First-principles data

| Compound | System | Method | Remark | Result |
|---|---|---|---|---|
| SiH4 adsorbed on GaN(0001), with H on three in four of the top Ga atoms | coverage 0.95 per nm², intact | r²SCAN+rVV10 | the slab has an unscreened polarization field | net Bader charge on the adsorbate 0.07 e; vacuum level shift on adsorption -0.66 eV |
| layered hexagonal (held flat) Al0.75Sc0.25N with Y on 8.33% of the cation sites | clamped to the wurtzite phase's (0001) plane at +2% biaxial strain, one quasi-random Al32Sc12Y4N48 cell | DFT (LDA) | not checked against measurements | lattice constant a 3.331 Å; lattice constant c 4.400 Å |
| gas-phase dissociative electron attachment e⁻ + TMDSO → (CH3)2SiHOSiH(CH2)CH3⁻ + H | parent molecule: 1,1,3,3-tetramethyldisiloxane | PBE0-D3(BJ)//ωB97X-D3(BJ) | not checked against measurements | thermochemical threshold energy at 0 K 2.94 eV |
| CoCp(CO)2 adsorbed on chlorinated monoclinic HfO2(-111), with 2.3 terminal Cl and 6.9 bridging Cl per nm² | coverage 0.76 per nm², intact | RPBE-D3//r²SCAN+rVV10 | not checked against measurements | adsorption energy (negative if bound) -0.52 eV |